First-principles data

Calculations on Co(CH3N(CH3)CH2CHN(CH3)CH3)Cl2(ad) → CoCl2(ad) + CH3N(CH3)CH2CHN(CH3)CH3(ad) on CoAl(110) (Al/Co termination) with rev-vdW-DF2 (remark: the barrier may be far too high, as the path may not begin at the reactant's lowest pose) yield a stretched Co-C bond length in the TS geometry (bond breaking) of 2.58 Å, a ν_imag of the transition state (magnitude, slab frozen) of 86 cm-1, a Bader charge on the adsorbate in the transition state (net) of -1.93 e and a zero-point energy correction to the forward activation energy of -0.12 eV. Calculations on splitting of Co(CO)2(NO)* into co-products Co(CO)(NO)* and CO* on the (0001) face of cobalt with rev-vdW-DF2 yield a stretched Co-C bond length in the TS geometry (bond breaking) of 2.25 Å, a ν_imag of the transition state (magnitude, slab frozen) of 72 cm-1, a Bader charge on the adsorbate in the transition state (net) of -1.41 e and a zero-point energy correction to the forward activation energy of -0.09 eV.